Formula	System	Functional	Remark	O K-edge σ<sub>abs</sub> at peak 1 of 2 [Mb]	O K-edge absorption cross section at the 2nd of 2 peaks [Mb]
a-InGaZnO<sub>4</sub> (low density, 4.75 g/cc)	O atom (neighbours In at 2.11 Å (which has 5 O), In at 2.14 Å (5 O), In at 2.26 Å (5 O)), non-defective cell, melt-quench realization 1, spectrum broadened by 1 eV, photon energies calibrated using the experimental ZnO peak	LAK with a full core hole on r2SCAN geometries	not checked against measurements; a learned potential made the glass	1.07	0.66